When Mn2CoSi3 (P21, #4) is calculated with r²SCAN (remark: the magnetic order is undecided), the max. atomic moment is 2.17 μB, the magnetization is 0.69 T, the magnitude of the spin polarisation P at the Fermi energy is 62 % and the min(E_non-FM) − EFM is 0.0 meV per magnetic atom.

We ran r²SCAN on Gd2Ni2O5 (P21/m, #11) and found that its max. atomic moment is 6.86 μB, its magnetization is 0.00 T and its min(E_non-FM) − EFM is -12 meV per magnetic atom.

We ran r²SCAN on MnCoGe2 (P6/mmm) and found that its max. atomic moment is 2.34 μB, its magnetization is 0.00 T, its magnitude of the spin polarisation P at the Fermi energy is 0.00 % and its min(E_non-FM) − EFM is -14 meV per magnetic atom.

We ran r2SCAN+rVV10 on BiIr2O7 (Imma, #74) (remark: the magnetic order is undecided) and found that its max. atomic moment is 0.21 μB, its magnetization is 0.00 T, its magnitude of the spin polarisation P at the Fermi energy is 0.00 % and its min(E_non-FM) − EFM is -3 meV per magnetic atom.

When Ba2Mn2P3H (Cmcm, #63) is calculated with r²SCAN, the max. atomic moment is 3.96 μB, the magnetization is 0.00 T and the min(E_non-FM) − EFM is -296 meV per magnetic atom.

When Gd2PdAuSe5 (P-4m2, #115) is calculated with r2SCAN+rVV10 (remark: the magnetic order is undecided), the max. atomic moment is 7.01 μB, the magnetization is 0.00 T, the magnitude of the spin polarisation P at the Fermi energy is 0.00 % and the min(E_non-FM) − EFM is -2 meV per magnetic atom.

When zinc-blende CrS is calculated with r²SCAN (remark: the magnetic order is undecided), the max. atomic moment is 3.42 μB, the magnetization is 1.12 T, the magnitude of the spin polarisation P at the Fermi energy is 100 % and the min(E_non-FM) − EFM is 0.0 meV per magnetic atom. In the lab, CrS (C2/c) shows an ordered moment of 3.4 μB (for Cr, 77 K).

When CoRh2Be (P4/mmm, #123) is calculated with r²SCAN, the max. atomic moment is 2.33 μB, the magnetization is 0.85 T, the magnitude of the spin polarisation P at the Fermi energy is 42 % and the min(E_non-FM) − EFM is 21 meV per magnetic atom.

When NbVTe2 (P2/c, #13) is calculated with r2SCAN+rVV10 (remark: the magnetic order is undecided), the max. atomic moment is 2.48 μB and the magnetization is 0.00 T.

We ran r2SCAN+U on ZnMn4O5 (I4/m, #87) and found that its max. atomic moment is 4.23 μB, its magnetization is 0.00 T and its min(E_non-FM) − EFM is -64 meV per magnetic atom.

When Cu3H2Si4CO14 (P-1) is calculated with r2SCAN+U+rVV10 (remark: the magnetic order is undecided), the max. atomic moment is 0.76 μB, the magnetization is 0.04 T and the min(E_non-FM) − EFM is -4 meV per magnetic atom.

When Co3PdCu4 (P4/mmm, #123) is calculated with r²SCAN (remark: the magnetic order is undecided), the max. atomic moment is 1.98 μB, the magnetization is 0.69 T, the magnitude of the spin polarisation P at the Fermi energy is 40 % and the min(E_non-FM) − EFM is 1 meV per magnetic atom.